Computed values

Within r2SCAN on r2SCAN+rVV10 geometries, reacted InMe3 (split into C2H6ClIn (with Cl from the slab, with no bond to the surface) and CH3 (on Si)) on silicon (100) surface in the 2×1 reconstruction with one chlorine atom bonded to each dimer atom (coverage 0.85 × 10¹⁴ cm⁻²) (remark: other products may be lower) is found to have a shift of the vacuum level by the adsorbate (relative to the adsorbate-free surface) of -0.26 eV.
gaseous Ti(SiH3)4 (name: tetrakis(silyl)titanium) was studied in ωB97M-V//ωB97X-D3(BJ), where its Ti 3d share of the extra electron's orbital in the relaxed anion equals 95 % and its root-mean-square radius of the extra electron's orbital in the relaxed anion equals 1.2 Å.
the MoOF3 adsorbate on Mo(321) was studied in detailed balance with unit sticking on optB88-vdW//rev-vdW-DF2 (remark: the same calculation in rev-vdW-DF2 missed its lab check on binding energies), where its log10 of the desorption rate constant in s⁻¹ (200 °C) equals -36.1, its log10 of the desorption rate constant in s⁻¹ (300 °C) equals -26.4 and its log10 of the desorption rate constant in s⁻¹ (400 °C) equals -19.6.
Within r2SCAN + transition-state theory with r2SCAN vibrations, W on Si's site paired with one Si vacancy in W5Si3 [I4/mcm] (remark: this method missed its lab check on diffusion in compounds; a lower path may exist) is found to have a log10 of the defect's own diffusion coefficient in cm²/s at 300 °C (along c) of -33.3.
Within one-shot HSE06 on r2SCAN+rVV10 orbitals and geometries, the 10-cation-layer free-standing (11-20) slab of hexagonal wurtzite AlN (P63mc) (27 Å² surface cell, 1 HCl added to each of the top and bottom faces) (remark: not checked against measurements; sensitive to the arrangement of H; the k-mesh can miss a band edge) is found to have an electron affinity (from the bulk band edge, mean of both faces) of 2.67 eV.
Within r2SCAN+rVV10 with PBEsol's Born charges and ε∞, perovskite CaTiO3 with 1 Ca for Ti and 1 O vacancy in 8 formula units (lowest arrangement found, stress-free, space group P1, pseudocubic axes a ≤ b ≤ c, single domain at 0 K and fixed strain) (remark: this method missed its lab check; the cell is polar, so this may be a frozen ferroelectric's response; r2SCAN+rVV10 overestimates undoped CaTiO3's permittivity) is found to have a mean static permittivity of 84.0, a static permittivity along a of 128, a static permittivity along b of 45.2 and a static permittivity along c of 78.4.
The reaction HCl(g) → HCl(surface, split or whole) on HCl-dosed m-ZrO2(-111), initially clean, at an uptake of 0.8 HCl nm⁻² (1.33 nm² supercell) was studied in RPBE//r2SCAN+rVV10 (remark: not checked against measurements), where its mean reaction energy (from zero up to this coverage) equals -1.17 eV.
A Si dangling bond (backed by three Si, a centre of the Pb family) near the interface of SiO2 on Si(001) under 1.5% biaxial tension (z = 0.9 Å into Si, with z = 0 at interface 1) was studied in HISS (remark: one site in one model; the same calculation in HSE06 failed its lab check), where its transition level above valence band of Si (0/-1) equals 1.14 eV.
Within optB88-vdW//rev-vdW-DF2, SiCl2/NbSi2(10-12) (Si-terminated) (remark: the same calculation in rev-vdW-DF2 missed its lab check on binding energies) is found to have a harmonic free energy of adsorption at 10 Pa (200 °C) of -0.74 eV, a harmonic free energy of adsorption at 10 Pa (300 °C) of -0.49 eV and a harmonic free energy of adsorption at 10 Pa (400 °C) of -0.24 eV.
The reaction Si-C + H2O → Si-OH + H-C of one molecule with one Si-C bond in hydrogenated amorphous silicon carbide (SiC:H) with 42% H (modelled as Si40C44H60) (at one 1.9 Å bond picked as typical, with the attacked Si bonded to 4 C, and the leaving C to 2 H and 2 Si at angles of 106°, 108° and 109° to the bond) was studied in r2SCAN+rVV10 (remark: the glass is a bond-switching model), where its zero-point correction to the energy of the molecule beside the bond before it reacts (relative to the free gas and the empty glass) equals 0.08 eV, its zero-point correction to the transition-state energy (relative to the free gas and the empty glass) equals -0.06 eV and its zero-point correction to the reaction energy (from the free gas and the empty glass) equals 0.16 eV.
A Ga atom (bonded to 4 O at 1.83 to 1.89 Å) in low-density amorphous InGaZnO4 (5.24 g/cm³) (quenched structure 6, no defects) was studied in r²SCAN (remark: such values missed their lab check; a learned potential made the glass), where its quadrupole coupling C_Q of ⁷¹Ga equals -18.2 MHz and its field-gradient asymmetry η equals 0.14.
wurtzite Al0.75Sc0.25N with silicon substituted on 6.25% of cation sites and a compensating cation-vacancy concentration of 2.08% of cation sites ((0001) film, ε_xx = ε_yy = -3%, single SQS cell (Al32Sc12Si3N48)) was studied in HSE06 on r2SCAN+rVV10 geometries (remark: this method missed its lab check), where its computed band gap (counting any defect levels) equals 3.86 eV.